Simulation summary

formula & symmetry & system & functional & remark & mean electron mass [m_e] \\
\hline
PdK2F4 & No. 123 & - & TPSS & doubtful & 2.89 \\
LiI & No. 225 & - & rev-vdW-DF2 & - & 0.27 \\
ScCuO2 & No. 166 & keeping the CuInO2 lattice & LDA & - & 0.73 \\
antifluorite Li2Se & - & -0.8% axial strain in the [001] direction & r2SCAN & doubtful & 0.38 \\